Calculated properties

AgAl<sub>3</sub>As<sub>2</sub>Te<sub>2</sub> [P-4m2] by PBEsol, with HSE06's band energies => acoustic phonon contribution to electron resistivity (to the nearest 5%) 15 %, electron momentum relaxation time 47 fs, μ<sub>e</sub> (best axis, full e–ph matrix elements) 280 cm² V⁻¹ s⁻¹, absolute value of the Seebeck coefficient S at n = 10¹⁸ cm⁻³ (n-type, same model) 420 μV K⁻¹, electron density-of-states effective mass (HSE06) 0.81 m₀, basal-plane electron mobility (tetragonal, trigonal or hexagonal crystal) 280 cm² V⁻¹ s⁻¹
NiGa<sub>2</sub>Se<sub>4</sub> [P-3m1] by DFT-r2SCAN => maximum on-site magnetic moment 1.33 Bohr magnetons, saturation magnetic polarisation J<sub>s</sub> 0.00 T, energy by which FM order is favored over the best competing order -57 meV per magnetic atom
CdIn<sub>2</sub>SnAs<sub>4</sub> [I-42m] by r²SCAN+rVV10 (remark: only rough, in a semimetal) => principal plasma energy ratio ħω_p,mid/ħω_p,max 0.89
ScSbS<sub>3</sub> [Pnma], temperature: 900, bands: hse06, carriers: holes, doping: 19 by strained cells' stresses (r²SCAN+rVV10) => longitudinal (P-wave) modulus fed into AMSET 71 GPa
HfTaC<sub>2</sub> [R-3m] by linear response in r²SCAN => r2SCAN electron-phonon coupling strength 0.58
rhombohedral BiAlO<sub>3</sub> [R3c] by DFT-HSE06 => κ<sub>L</sub> along a at 300 K (HSE06, BTE) 4.31 W/(m K), κ<sub>ph</sub>,b (300 K, HSE06 BTE) 4.31 W/(m K), component of the lattice thermal conductivity tensor along c at 300 K (DFT-HSE06, BTE) 4.45 W/(m K), cutoff MFP giving half of the total lattice thermal conductivity at 300 K by the BTE with the HSE06 hybrid functional 27.4 nm, isotropic average of κ<sub>l</sub> at 300 K in the absence of isotopic disorder (HSE06 Boltzmann transport calculation) 4.36 W/(m K), HSE06-BTE ratio of four-phonon to total scattering for heat-conducting modes at T = 300 K 19.0 %
Ba3Hf2O7 [I4/mmm] by DFT-r2SCAN (remark: without LO-TO splitting) => maximum zone-center phonon frequency (no LO-TO splitting) 675 cm-1
ZnZr<sub>8</sub>N<sub>4</sub> [I4/m], (110) surface by DFT-r2SCAN => E<sub>vac</sub> − E<sub>F</sub> 3.63 eV
Ba<sub>6</sub>CeO<sub>8</sub> [Fm-3m] by DFT-r2SCAN => LTC in the direction of easiest heat flow at 300 K from the phonon Boltzmann equation at the r2SCAN level 1.76 W/(m K)
AgZn2AlO4 [I-42m] by a thermal average over PBEsol's bands (fitted to HSE06's) => HSE06 conductivity effective mass of electrons 0.312 m₀
Zr4BN3 [Pm-3m] by DFT-r2SCAN => ρ(300 K) for 8 nm × 8 nm wire (r2SCAN, SOC-corrected where applicable) 34.9 uOhm cm, Drude momentum relaxation time of electrons at 300 K in r2SCAN, with any spin-orbit coupling correction included 7.3 fs, electrical resistivity due to phonon scattering at 77 K in the Ziman approximation, using r2SCAN with any correction for spin-orbit interaction 2.11 uOhm cm, Drude plasma frequency from r2SCAN, SOC-corrected where applicable 5.38 eV, phonon-limited TCR at 300 K (r2SCAN, including any SOC correction) 0.441 % per K, ρ<sub>max</sub>/ρ<sub>min</sub> over directions (r2SCAN, SOC-corrected where applicable) 1.00
InAl2As3 [Cc] by r²SCAN+rVV10 => LTC in the direction of easiest heat flow at 300 K from the phonon Boltzmann equation at the r2SCAN level 21.74 W/(m K)
MgZr<sub>4</sub>N<sub>5</sub> [I4/m] by DFT-r2SCAN => ρ(300 K) for 8 nm × 8 nm wire (r2SCAN, SOC-corrected where applicable) 18.4 uOhm cm, Drude momentum relaxation time of electrons at 300 K in r2SCAN, with any spin-orbit coupling correction included 7.6 fs, ρ<sub>ph</sub>(77 K) from Ziman's resistivity formula 1.46 uOhm cm, Drude plasma frequency from r2SCAN, SOC-corrected where applicable 5.86 eV, phonon-limited TCR at 300 K (r2SCAN, including any SOC correction) 0.446 % per K, ρ<sub>max</sub>/ρ<sub>min</sub> over directions (r2SCAN, SOC-corrected where applicable) 1.97
TiO(SO<sub>4</sub>) [Pnma] by DFT-r2SCAN => magnetization M 0.00 μB per atom
DyPaO<sub>4</sub> [I4<sub>1</sub>/amd] by DFT-r2SCAN => bulk modulus 214 GPa
CsLi<sub>6</sub>NbO<sub>6</sub> [R-3m] by DFT-HSE06 => calculated energy band gap 5.34 eV
ordered Hg<sub>0.4</sub>Cd<sub>0.4</sub>Zn<sub>0.2</sub>Se [C2] by HSEsol => calculated minimum direct energy gap 0.84 eV, calculated electronic band gap E<sub>g</sub> with SOC included 0.72 eV, crystallographic density D<sub>x</sub> 6.72 g/cm^3, decomposition energy (negative if stable) 6 meV atom⁻¹
Sc5Pt2Bi [I4/mcm], compare: mixture by BEEF-vdW against the same mixture relaxed again => reaction energy for formation from competing phases with the BEEF-vdW functional 35 meV atom⁻¹
Ga2VO4 [P4122] by r²SCAN+U => calculated minimum direct energy gap 0.41 eV
CeTh3O8 [R-3m], (0001) surface by DFT-r2SCAN => E<sub>surf</sub> 0.93 J m-2
Ga2SiTe [I-42d] by DFT-r2SCAN => electronic part of the relative permittivity at the r²SCAN level 12.23
Bi6NbO12 [R-3] by DFT-PBEsol => magnetization M 0.00 μB per atom
TiVGeC [P-3m1], (10-12) surface by DFT-r2SCAN => E<sub>vac</sub> − E<sub>F</sub> 3.46 eV
Zn2Ge3O8 [P4332] by HSE06, with r²SCAN's spin-orbit correction => calculated band gap energy E<sub>g</sub> of the photodiode material 4.60 eV